First-principles data

With r2SCAN+rVV10, we obtain for Tl2ThTe3 [P2_1/m] a formation energy of -0.91 eV/atom.

Calculations on Li6Al [R-3m] with DFT (r2SCAN) yield a formation energy of -0.05 eV/atom.

With hybrid DFT (HSE06), we obtain for Zn2AlO2N [Imm2] a formation energy of -1.50 eV/atom.

Experimentally, USb (Fm-3m) has a formation enthalpy of -138.5 kJ/mol (298.15 K, direct reaction calorimetry). Calculations on USb (uranium monoantimonide) [Pm-3m] with DFT (r2SCAN) yield a formation energy of -0.58 eV/atom.

Calculations on Ag16Hg7Sn8WSe32 [P1] with r2SCAN+rVV10 yield a formation energy of -0.23 eV/atom.

Calculations on Ta8Sn [I4/mmm] with DFT-PBEsol yield a formation energy of -0.01 eV/atom.

Calculations on stibiocolumbite (NbSbO4) with DFT (r2SCAN) yield a formation energy of -2.30 eV/atom.

With hybrid DFT (HSE06), we obtain for CdZn7O8 [Cm] a formation energy of -1.46 eV/atom.

With DFT (r2SCAN), we obtain for ordered Ba2.5Ca0.5Ir2O9 [P1] a formation energy of -1.88 eV/atom.

Calculations on Ba2NiWO6 (barium nickel tungstate) [Fm-3m] with r2SCAN+rVV10 yield a formation energy of -2.69 eV/atom.

With HSEsol, we obtain for Cs16Ag7Nd8MgBr48 [Fm-3m] a formation energy of -1.75 eV/atom.

Calculations on Cu20NbO12(AsO4)7 [P1] with r2SCAN+U yield a formation energy of -1.15 eV/atom.

Calculations on AgAlO2 (silver aluminium oxide) [P6_3/mmc] with r2SCANh yield a formation energy of -2.19 eV/atom.

Calculations on Cd3TeSe2 [Fdd2] with r2SCAN+rVV10 yield a formation energy of -0.65 eV/atom.

Calculations on Cs3GaSe3 [P21/c] with r2SCAN+rVV10 yield a formation energy of -1.31 eV/atom.

Calculations on AgHg7As16 [P1] with r2SCAN+rVV10 yield a formation energy of 0.07 eV/atom.